DFT results

Calculations on the etch step (*O)3SiF + HF(g) → (*O)2SiF2 + *OH (HF breaking the Si-O back bond) on amorphous SiO2 with a surface concentration of 1.4 free –OH sites/nm² (at the Si atom initially bonded to one F (1.58 Å) and three O (1.62, 1.64, 1.66 Å), 1.66 Å bond cleaved, 1.45 nm² surface cell) with r2SCAN+rVV10 (remark: one patch of a glass that a learned potential made; one site of one small amorphous model; the surface is metastable, as it has a lower form; charges from the smooth valence density) yield a total Bader charge of the gas-derived atoms at the transition state of -0.11 e and a net Bader charge on the atoms originating from the gas, with the products adsorbed of -0.17 e.

With CCSD(T)//ωB97X-D3(BJ), we obtain for gaseous GaMe(NMe3) (name: methyl(trimethylamine)gallium) (remark: not checked against measurements) a vertical ionisation energy (VIE) of 6.94 eV and an adiabatic IE of 6.40 eV.

With HSE06, we obtain for an O vacancy with added N near the interface of amorphous Al2O3 on amorphous InGaZn4O7 (2.2 Å into the amorphous InGaZn4O7 from interface 1) (remark: one site in one model; the passivant doesn't stay bonded at the defect) an integrated spin density in charge state +4 of 1 μ_B, a shortest bond distance from the N atom, to a neighbouring O, charge state +4 of 1.128 Å, a net atomic charge on the N atom from IAO population analysis, charge state +4 of 0.04 e and a largest local magnetic moment by Hirshfeld analysis, on N, charge state +4 of 0.47 μ_B.

With LDA on r2SCAN+rVV10 geometries, we obtain for the N_O defect at the (11-20) 180° domain wall in R3c LiNbO3 (Y wall, defect charge -1, fractional position (0.875, 0.25, 0.625) in the non-polar parent's rhombohedral cell, areal density one defect per 82 Å²) (remark: not checked against measurements; uncorrected for its images' field, which can attract the wall) a barrier to the wall stepping through the defect in the more favourable direction of 0.169 eV, an activation energy of the single wall step that crosses the defect, taken in the harder direction of 0.174 eV, a ΔE_barrier for the DW to pass the defect, overall, easier direction of 0.216 eV and an overall energy barrier for the domain wall to pass the defect, harder direction of 0.220 eV.

Calculations on the decomposition of surface-bound IrH(PF3)3 to surface-bound Ir(PF3)3 and hydrogen adatom on Ir(111) with optB88-vdW//rev-vdW-DF2 (remark: the same calculation in rev-vdW-DF2 missed its lab check) yield a forward activation barrier from the adsorbed reactant of 0.04 eV.

With LAK on r2SCAN geometries, we obtain for an O atom (bonded to 2 In and 1 Ga; 3.09 Å from the defect) at an O vacancy (charge +2; the missing O was bonded to 2 In and 1 Ga; nearest metals In at 2.2 Å, In at 2.4 Å, Ga at 2.8 Å, Ga at 3.1 Å and Ga at 3.4 Å) in amorphous In-Ga oxide (In:Ga = 1:1) (remark: such values missed their lab check; a learned potential made the glass; includes a lasting rearrangement of the glass) a ¹⁷O quadrupole coupling constant (C_Q) of 5.11 MHz.

Calculations on the reaction Mo(PhMe)* → Mo(cyclo[C(CH2)CHCHCHCHCH])* + H* on Mo(110) with optB88-vdW//rev-vdW-DF2 (remark: the same calculation in rev-vdW-DF2 missed its lab check) yield a forward activation barrier from the adsorbed reactant of 0.50 eV.

Calculations on the etch step Cl(g) → Cl (on its neighbour Si), with the surface's Ge-Si parted (the first reaction of Cl• near the Ge-Si dimer bond of (*Si)2(*SiCl)GeCl) on Si0.5Ge0.5(100)-(2×1), with one Cl on each dimer atom (at a site where one Si atom starts bonded to Cl at 2.04, Ge at 2.38, Ge at 2.39, Ge at 2.46 Å, 1.22 nm² cell) with rev-vdW-DF2//r2SCAN+rVV10 (remark: not checked against measurements; one random arrangement of the alloy; without the halogen atom's spin-orbit coupling) yield an E_ads of the reactant prior to reaction (more negative = stronger binding) of -0.36 eV.